Q: What does HSE06 ΔSCF on r2SCAN+rVV10 geometries give for a C atom (in C10H31N5Ta; bonded to 3 H and N; one of 10 alike) of reacted Ta(NMe2)5 (turned into C10H31N5Ta (with H from the slab, on O)) on (101) surface of α-cristobalite SiO2 with a single-silanol density of 4.9 nm⁻² (surface coverage 0.61 nm⁻²) (remark: not checked against measurements; other products may be lower)?
A: The core-level C 1s binding-energy shift (relative to C bonded to 3 H and N in gaseous Ta(NMe2)5) is -0.02 eV.